Computed values

r2SCAN with a full core hole gives an O atom (of a hydroxyl; neighbours Ga at 1.93 Å (which has 4 O), Zn at 2.18 Å (4 O); H at 0.975 Å; 0.98 Å from the defect) at interstitial H (charge +1; as a hydroxyl; nearest metals Ga at 2.4 Å, Zn at 2.5 Å, Zn at 2.7 Å, Zn at 2.7 Å and Zn at 3.2 Å) in InGaZnO4 (amorphous, low density, 4.75 g/cm³) (1 eV broadening, energies calibrated against the measured ZnO peak) (remark: such values missed their lab check; a learned potential made the glass) an onset of the O K-edge absorption (where the cross-section reaches 0.25 Mb) of 533.50 eV, a centroid of the O K-edge absorption (over 528 to 548 eV) of 538.90 eV, a peak energy of the O K-edge absorption (1st of 2 peaks) of 535.4 eV and a peak energy of the O K-edge absorption (2nd of 2 peaks) of 538.5 eV.